First-principles data

Within TPSS, rhombohedral Sb (R-3m) (remark: doubtful) is found to have an electronic DOS in a window of about ±0.4 eV centered on the Fermi energy of 0.172 states/eV per atom.